- chalcopyrite CuGaS2 [I-42d, #122], (110)-oriented surface, thickness t = 9.4 Å: r²SCAN surface energy per unit area 0.55 J m-2
- NbSeBr [F-43m], (001) surface, 15.5 Å film: PET-OMat-S (machine-learned potential) surface energy per unit area 0.14 J m-2
- MnFePtGa [F-43m], (110) surface, 6.3 Å film: MACE-MPA-0 (machine-learned potential) surface energy per unit area 1.53 J m-2
- HfMo [Cmmm, #65], (010)-oriented surface, thickness t = 7.4 Å: optB86b-vdW (remark: doubtful: it includes the strain energy of another functional's geometry) surface energy per unit area 2.00 J m-2
- CoNiCuAl3 [Amm2, #38], (010)-oriented surface, thickness t = 6.1 Å: vdW-DF-cx (remark: doubtful: it includes the strain energy of another functional's geometry) surface energy per unit area 1.90 J m-2
- In2AlAs3 [P3m1, #156], (11-20)-oriented surface, thickness t = 8.5 Å: LDA (remark: doubtful: it includes the strain energy of another functional's geometry) surface energy per unit area 0.66 J m-2
- Ni2AgSn [Fm-3m, #225], (110)-oriented surface, thickness t = 8.6 Å: PBEsol surface energy per unit area 1.26 J m-2
- Re2Cr [P-3m1, #164], (0001)-oriented surface, thickness t = 6.6 Å: PBE (remark: doubtful) surface energy per unit area 2.18 J m-2